compound & case & functional & remark & activation barrier relative to the adsorbed state [eV] & energy of the transition state above the separated reactants [eV] & E$_{b}$,rev referenced to the adsorbed products [eV] \\
\hline
SiO$_{2}$(101) surface (α-cristobalite) bearing 4.9 OH/nm² as single silanols & reaction O-WF5* + AlMe3 → O-WMeF4* + AlMe2F (ligand swap with a co-reactant; following O-H* + WF6 → O-WF5* + HF; the grafted W is bonded to one O of the surface), slab model with a 1.63 nm² lateral cell & HSE06-D3(BJ)//r²SCAN+rVV10 & not checked against measurements; a higher saddle may lie on the way; a lower path may exist & 0.97 & -0.11 & 0.48 \\